First-principles data

PBE0-D3(BJ)//ωB97X-D3(BJ) predicts that the gas-phase dissociative ionization e⁻ + Y(iPr-fmd)3 → Y(iPr-fmd)2⁺ + iPr-fmd + 2 e⁻ (iPr-fmd: N,N'-diisopropylformamidinato) (remark: not checked against measurements) has a 0 K thermochemical limit for the reaction of 9.08 eV.